SCAN+rVV10 predicts that palladium-site zinc (next to 6 Hg and 3 La) in LaPdHg (P31m, no. 157) (1 out of 9) (remark: doubtful: it includes the strain energy of another functional's geometry) has an energy of substitution of 0.65 eV.
PBEsol predicts that As substituting for Co in B2 CoFe (Pm-3m) (1 in 16) has an energy of substitution of 0.43 eV.
rev-vdW-DF2 predicts that As substituting for Se (site 3 of 6) in NbWMoSe6 (Cm) (1 in 18) (remark: doubtful: it includes the strain energy of another functional's geometry) has an energy of substitution of 1.47 eV.
PBEsol gives aluminum-site nickel in MoRu3Al2 (P4/mmm, no. 123) (1 out of 8) (remark: doubtful) an energy of substitution of 2.20 eV.